DFT results

Within r²SCAN, V_O defect in the interface region of a-HfO₂ on a-SiO₂ (0.8 Å deep in a-SiO₂, measured from interface 1) (remark: one site in one model; a metastable level in HSE06; a lower state of another sort isn't counted; the same calculation in HSE06 missed its lab check) is found to have a transition level above valence band of amorphous HfO2 (-1/-2) of 3.77 eV.